Calculations on Hf migration by the vacancy mechanism in NbN (space group P-6m2) (on Nb's site, paired with a vacancy of Nb) with PBEsol on r2SCAN geometries (remark: not checked against measurements) yield a vacancy–solute binding energy, positive for attraction of 0.31 eV.

With RPBE on r2SCAN geometries, we obtain for hafnium diffusion via vacancies in AlCTa2 (space group #194) (from substitutional Hf on the Al sublattice plus an Al vacancy, the most stable pair having Hf on an Ta site) (remark: not checked against measurements; the host rearranges differently round the pair and the lone vacancy) a vacancy–solute binding energy, positive for attraction of 0.16 eV.

With RPBE on r2SCAN geometries, we obtain for ruthenium diffusion via vacancies in AlOs (space group #221) (Os-site substitutional–vacancy pair, vacancy also on the Os site) (remark: not checked against measurements) a vacancy–solute binding energy, positive for attraction of 0.03 eV.

With r2SCAN, we obtain for antimony diffusion via vacancies in CTi (space group #225) (Ti-site substitutional–vacancy pair, vacancy also on the Ti site) (remark: not checked against measurements) a vacancy–solute binding energy, positive for attraction of 1.58 eV.

Calculations on Cd migration by the vacancy mechanism in Ni2Al3 (space group P-3m1) (starting from Cd on Ni's site and a vacancy of Ni, whose lowest pair has Cd moved to Al's site) with r2SCAN (remark: not checked against measurements; the host rearranges differently round the pair and the lone vacancy) yield a vacancy–solute binding energy, positive for attraction of 0.31 eV.

Calculations on chromium diffusion via vacancies in NV (space group #187) (replacing vanadium, with a vanadium-site vacancy as its partner) with PBEsol on r2SCAN geometries (remark: not checked against measurements) yield a vacancy–solute binding energy, positive for attraction of 0.04 eV.

Calculations on Y migration by the vacancy mechanism in V2N (space group P-31m) (on V's site, paired with a vacancy of V) with optB86b-vdW on r2SCAN geometries (remark: not checked against measurements) yield a vacancy–solute binding energy, positive for attraction of 1.21 eV.

With optB86b-vdW on r2SCAN geometries, we obtain for Zn migration by the vacancy mechanism in MoP (space group P-6m2) (on P's site, paired with a vacancy of P) (remark: not checked against measurements) a vacancy–solute binding energy, positive for attraction of -0.01 eV.

With r2SCAN, we obtain for gold diffusion via vacancies in AlRh (space group #221) (Al-site substitutional–vacancy pair, vacancy also on the Al site) (remark: not checked against measurements) a vacancy–solute binding energy, positive for attraction of -0.11 eV.

Calculations on platinum diffusion via vacancies in NTa2 (space group #162) (Ta-site substitutional–vacancy pair, vacancy also on the Ta site) with r2SCAN (remark: not checked against measurements; the host rearranges differently round the pair and the lone vacancy) yield a vacancy–solute binding energy, positive for attraction of 0.52 eV.

Calculations on cobalt diffusion via vacancies in SiTi (space group #62) (Ti-site substitution plus Ti vacancy, b < c < a cell convention) with optB86b-vdW on r2SCAN geometries (remark: not checked against measurements) yield a vacancy–solute binding energy, positive for attraction of 0.41 eV.

With optB86b-vdW on r2SCAN geometries, we obtain for germanium diffusion via vacancies in CHf (space group #225) (C-site substitutional–vacancy pair, vacancy also on the C site) (remark: not checked against measurements) a vacancy–solute binding energy, positive for attraction of 0.13 eV.

With optB86b-vdW on r2SCAN geometries, we obtain for beryllium diffusion via vacancies in HfN (space group #225) (Hf-site substitutional–vacancy pair, vacancy also on the Hf site) (remark: not checked against measurements) a vacancy–solute binding energy, positive for attraction of 0.31 eV.

With RPBE on r2SCAN geometries, we obtain for Sc migration by the vacancy mechanism in TaN (space group P-6m2) (on Ta's site, paired with a vacancy of Ta) (remark: not checked against measurements) a vacancy–solute binding energy, positive for attraction of 0.54 eV.

Calculations on Na migration by the vacancy mechanism in W2C (space group P-31m) (on W's site, paired with a vacancy of W) with RPBE on r2SCAN geometries (remark: not checked against measurements) yield a vacancy–solute binding energy, positive for attraction of 0.42 eV.

Calculations on Zn migration by the vacancy mechanism in Ru2Al3 (space group I4/mmm) (on Ru's site, paired with a vacancy of Ru) with optB86b-vdW on r2SCAN geometries (remark: not checked against measurements) yield a vacancy–solute binding energy, positive for attraction of 0.39 eV.